niobium disilicide (P6222), Mg(Si) defect by r2SCAN (remark: not checked against measurements) => defect formation energy of dissolved Mg, chemical potentials fixed by bulk Mg and bulk Si 1.37 eV
dimolybdenum carbide (Pbcn), Cr(Mo) defect by optB86b-vdW on r2SCAN geometries (remark: not checked against measurements) => defect formation energy of dissolved Cr, chemical potentials fixed by bulk Cr and bulk Mo 0.36 eV